Simulation summary

crystal  space group  case  functional  remark  result  observed
Cd₃SeTe₂ (100) surface  Imm2  9.0 Å slab  GLLB-SC  -  calculated band gap Eg 2.56 eV  -
MnAu₄ (110) surface  I4/m  13.6 Å slab  DFT-LDA  -  magnetic moment per atom 0.83 μB/atom  -
TiNbCuAl5  P4/mmm  neutral Al-on-Ti antisite, 32-atom cell  r2SCAN meta-GGA  -  mean outward NN displacement Δr around the defect 0.019 Å; largest displacement magnitude among host-lattice atoms 0.062 Å  -
TaMoSe4  C2/m  sheet, 3 layers  PBE+D3(BJ)  -  electronic density of states near the Fermi level (within about 0.2 eV) 0.578 states/eV per atom  -
ordered Si₀.₅Ge₀.₅O₂  Pnc2  Ga_Ge, substitution level 1/4  PBE+D3(BJ)  -  net spin magnetization integrated over the cell 0.941 μB; highest spin moment of any atom 0.090 μB  -
carbon (C)  Fd3̄m  (110) face, d_slab = 16.4 Å, hydrogen termination  rSCAN  -  calculated lowest direct bandgap 2.373 eV  bulk C (diamond, Fd-3m): smallest direct gap 7.4 eV (298 K)
silicon nitride (Si₃N₄)  -  (0001)-cut slab, ~7 Å thick, outermost N replaced by P  DFT (PBE)  -  valence band maximum below the vacuum level 5.79 eV  -
ordered Sn₀.₂Si₀.₈C  P3m1  P_C (site 3 of 5), substitution level 1/20  DFT (PBEsol)  -  calculated E_gap (HOMO-LUMO) 0.000 eV  -
Al₃Ni₂  -  (0001)-cut slab, ~10 Å thick, outermost Al replaced by In  DFT (PBEsol)  -  calculated band gap Eg 0.00 eV  -
KNi₂Se₂ (101) surface  I4/mmm  3.7 Å slab  DFT-LDA  -  work function Φ 4.25 eV  -
CuAl₃ (111) surface  Pm3̄m  9.0 Å slab  DFT (PBEsol)  -  electronic density of states near the Fermi level (within about 0.2 eV) 0.376 states/eV per atom  -
ordered AlSe₀.₅S₀.₅  P6₃mc  -  PBE+D3(BJ)  -  cell parameter a 3.638 Å; c-axis length 16.01 Å; mass per unit volume 2.985 g/cm³; mean nearest-neighbor separation 2.384 Å; mean interlayer spacing ⟨d⟩ 8.005 Å  -
ZnTlGaO₄ (112̄0) surface  R3m  6.8 Å slab  PBE+D3(BJ)  -  calculated lowest direct bandgap 0.718 eV  -
YAlN₂  P4/mmm  -  GW (G₀W₀@PBEsol)  -  calculated band gap Eg 0.92 eV  -
ScNbB₂  Pmc2₁  neutral V_Sc, supercell of 32 atoms  DFT-LDA  -  electronic density of states near the Fermi level (within about 0.4 eV) 0.557 states/eV per atom  -
ordered In₀.₅Ga₀.₅S  P6̄m2  Cd_In, substitution level 1/8  PBE0  doubtful  net spin magnetization integrated over the cell 0.500 μB; highest spin moment of any atom 0.070 μB  -